First-principles data

Q: What does r²SCAN give for CaSiF₆ (Fm-3m)?
A: The stiffness coefficient c$_{11}$ is 181 GPa, the stiffness coefficient c$_{12}$ is 14.4 GPa and the stiffness coefficient c$_{44}$ is 11.6 GPa.

Task: estimate the r2SCAN+U result for orthorhombic BaMn$_3$Fe$_3$O$_{11}$ (barium manganese iron oxide) (Cmcm, No. 63).
Answer: stiffness coefficient c$_{44}$ 85.4 GPa, stiffness coefficient c$_{55}$ 77.4 GPa and stiffness coefficient c$_{66}$ 91.9 GPa

Q: What does r²SCAN give for orthorhombic ZrWAl intermetallic (Imma, No. 74)?
A: The stiffness coefficient c$_{11}$ is 315 GPa, the stiffness coefficient c$_{12}$ is 93.2 GPa, the stiffness coefficient c$_{13}$ is 115 GPa, the stiffness coefficient c$_{22}$ is 266 GPa, the stiffness coefficient c$_{23}$ is 125 GPa and the stiffness coefficient c$_{33}$ is 257 GPa.

Q: What does r²SCAN give for Nb3VMn4 (P4/mmm)?
A: The stiffness coefficient c$_{11}$ is 314 GPa, the stiffness coefficient c$_{12}$ is 80.0 GPa, the stiffness coefficient c$_{13}$ is 102 GPa, the stiffness coefficient c$_{33}$ is 161 GPa, the stiffness coefficient c$_{44}$ is 77.8 GPa and the stiffness coefficient c$_{66}$ is 67.1 GPa.

Q: What does r2SCAN+rVV10 give for monoclinic MnAsTe$_4$ (P2/m, No. 10)?
A: The stiffness coefficient c$_{11}$ is 36.3 GPa, the stiffness coefficient c$_{12}$ is 29.1 GPa, the stiffness coefficient c$_{13}$ is 22.3 GPa, the stiffness coefficient c$_{22}$ is 52.2 GPa, the stiffness coefficient c$_{23}$ is 30.8 GPa and the stiffness coefficient c$_{33}$ is 65.1 GPa.

Q: What does r²SCAN give for tetragonal Rh$_5$Zn$_2$SiB$_2$ (P4/mbm, No. 127)?
A: The stiffness coefficient c$_{11}$ is 348 GPa, the stiffness coefficient c$_{12}$ is 197 GPa, the stiffness coefficient c$_{13}$ is 153 GPa, the stiffness coefficient c$_{33}$ is 451 GPa, the stiffness coefficient c$_{44}$ is 82.3 GPa and the stiffness coefficient c$_{66}$ is 89.0 GPa.

Task: estimate the r2SCAN+U result for trigonal YCr(PO$_4$)$_2$ (P$\bar{3}$m1, No. 164).
Answer: stiffness coefficient c$_{11}$ 238 GPa, stiffness coefficient c$_{12}$ 96.8 GPa, stiffness coefficient c$_{13}$ 80.2 GPa, stiffness coefficient c$_{33}$ 203 GPa, stiffness coefficient c$_{44}$ 65.6 GPa and stiffness coefficient c$_{14}$ 36.6 GPa

Q: What does r²SCAN give for monoclinic RbRh$_5$S$_8$ (rubidium rhodium sulfide) (C2/m, No. 12)?
A: The stiffness coefficient c$_{11}$ is 122 GPa, the stiffness coefficient c$_{12}$ is 56.4 GPa, the stiffness coefficient c$_{13}$ is 48.1 GPa, the stiffness coefficient c$_{22}$ is 182 GPa, the stiffness coefficient c$_{23}$ is 61.2 GPa and the stiffness coefficient c$_{33}$ is 116 GPa.

Q: What does r2SCAN+U+rVV10 give for monoclinic C$_{10}$H$_{18}$MnN$_4$O$_{10}$ (C2/m, No. 12) (remark: elastically unstable)?
A: The stiffness coefficient c$_{11}$ is 144 GPa, the stiffness coefficient c$_{12}$ is 22.6 GPa, the stiffness coefficient c$_{13}$ is 22.0 GPa, the stiffness coefficient c$_{22}$ is 30.7 GPa, the stiffness coefficient c$_{23}$ is 8.1 GPa and the stiffness coefficient c$_{33}$ is 56.7 GPa.

Task: estimate the r²SCAN result for monoclinic Mg$_2$NbNi$_3$Sb$_3$ (magnesium niobium nickel antimonide) (Cc, No. 9).
Answer: stiffness coefficient c$_{11}$ 205 GPa, stiffness coefficient c$_{12}$ 62.5 GPa, stiffness coefficient c$_{13}$ 64.0 GPa, stiffness coefficient c$_{22}$ 205 GPa, stiffness coefficient c$_{23}$ 65.5 GPa and stiffness coefficient c$_{33}$ 204 GPa

Task: estimate the r²SCAN result for monoclinic TmNbO$_4$ (thulium niobium oxide) (C2/c, No. 15).
Answer: stiffness coefficient c$_{11}$ 255 GPa, stiffness coefficient c$_{12}$ 86.2 GPa, stiffness coefficient c$_{13}$ 174 GPa, stiffness coefficient c$_{22}$ 253 GPa, stiffness coefficient c$_{23}$ 88.4 GPa and stiffness coefficient c$_{33}$ 288 GPa

Q: What does r²SCAN give for tetragonal ScIrAl$_5$ intermetallic (P4/mmm, No. 123)?
A: The stiffness coefficient c$_{11}$ is 237 GPa, the stiffness coefficient c$_{12}$ is 35.9 GPa, the stiffness coefficient c$_{13}$ is 68.5 GPa, the stiffness coefficient c$_{33}$ is 208 GPa, the stiffness coefficient c$_{44}$ is 80.1 GPa and the stiffness coefficient c$_{66}$ is 50.3 GPa.

Q: What does r²SCAN give for Ca2CuSi (P21/m)?
A: The stiffness coefficient c$_{44}$ is 30.1 GPa, the stiffness coefficient c$_{55}$ is 23.2 GPa, the stiffness coefficient c$_{66}$ is 27.8 GPa, the stiffness coefficient c$_{15}$ is 11.1 GPa, the stiffness coefficient c$_{25}$ is -0.6 GPa and the stiffness coefficient c$_{35}$ is -5.8 GPa.

Q: What does r2SCAN+rVV10 give for triclinic C$_6$H$_{12}$Li$_2$O$_{12}$S$_2$ (P$\bar{1}$, No. 2)?
A: The stiffness coefficient c$_{44}$ is 12.6 GPa, the stiffness coefficient c$_{55}$ is 29.0 GPa, the stiffness coefficient c$_{66}$ is 17.8 GPa, the stiffness coefficient c$_{14}$ is -0.6 GPa, the stiffness coefficient c$_{15}$ is -10.7 GPa and the stiffness coefficient c$_{16}$ is 12.2 GPa.

Q: What does r²SCAN give for tetragonal Ta$_8$N (tantalum nitride) (P4$_2$/mnm, No. 136)?
A: The stiffness coefficient c$_{11}$ is 350 GPa, the stiffness coefficient c$_{12}$ is 142 GPa, the stiffness coefficient c$_{13}$ is 180 GPa, the stiffness coefficient c$_{33}$ is 320 GPa, the stiffness coefficient c$_{44}$ is 89.3 GPa and the stiffness coefficient c$_{66}$ is 64.5 GPa.

Q: What does r²SCAN give for orthorhombic TiV$_2$Pd intermetallic (Ama2, No. 40)?
A: The stiffness coefficient c$_{44}$ is 94.4 GPa, the stiffness coefficient c$_{55}$ is 64.6 GPa and the stiffness coefficient c$_{66}$ is 63.8 GPa.